First-principles data

formula & symmetry & case & method & result \\
\hline
A15 Mo3Ga & Pm-3n, No. 223 & biaxial ε_∥ = +2.25%, (001) plane & LDA & average DOS within approximately ±0.2 eV of the Fermi level 0.482 states/eV per atom \\
orthorhombic N3 Nb2 V1 & Immm, No. 71 & at 4.5 gigapascals & BLYP & average DOS within approximately ±0.2 eV of the Fermi level 0.592 states/eV per atom; degree of spin polarisation around E_F 37.13 %; highest spin moment of any atom 1.549 μB \\
Mo1 Re1 S4 & - & 2D form, in the MoReSe4 lattice & r2SCAN & average DOS within approximately ±0.2 eV of the Fermi level 0.426 states/eV per atom \\
cubic Ir1 Sn2 & Fm-3m, No. 225 & - & r2SCAN & average DOS within approximately ±0.2 eV of the Fermi level 0.414 states/eV per atom; mean carrier speed at the Fermi energy 7.856 10⁵ m/s; modulus of rigidity (Hill average) 36.75 GPa; aggregate Young's modulus Y (VRH) 100.8 GPa; stiffness matrix element C11 186.1 GPa; stiffness matrix element C12 103.7 GPa \\
orthorhombic C1 N2 Zr3 & Immm, No. 71 & +1% axial strain in the [001] direction & PBEsol & average DOS within approximately ±0.2 eV of the Fermi level 0.286 states/eV per atom; strain energy 1.488 meV per atom; applied uniaxial stress (σ > 0 for tension) 4.035 GPa \\
B2 TiRu & Pm-3m, No. 221 & - & TPSS & average DOS within approximately ±0.2 eV of the Fermi level 0.254 states/eV per atom; mean carrier speed at the Fermi energy 7.258 10⁵ m/s \\
orthorhombic Ge1 Si1 Ti1 & F222, No. 22 & -3% axial strain in the [100] direction & PBEsol & average DOS within approximately ±0.2 eV of the Fermi level 0.379 states/eV per atom; strain energy 11.83 meV per atom; applied uniaxial stress (σ > 0 for tension) -8.445 GPa \\
orthorhombic Si4 Ta3 Zr1 & Pmm2, No. 25 & - & PBEsol & average DOS within approximately ±0.2 eV of the Fermi level 0.446 states/eV per atom \\
monoclinic Hf1 Ta1 Te4 & P2/m, No. 10 & - & PBE+D3(BJ) & average DOS within approximately ±0.2 eV of the Fermi level 0.511 states/eV per atom \\
niobium diselenide & - & 2D form & PBE & average DOS within approximately ±0.2 eV of the Fermi level 0.906 states/eV per atom \\
TaWMo2P4 & Pmm2 & +0.8% biaxial strain in the (001) plane & r2SCAN & average DOS within approximately ±0.2 eV of the Fermi level 0.360 states/eV per atom; strain energy 2.714 meV per atom; ⟨σ_∥⟩ (tension positive) 3.715 GPa \\
Ta6NiZn & Pm-3 & - & LDA & average DOS within approximately ±0.2 eV of the Fermi level 1.382 states/eV per atom \\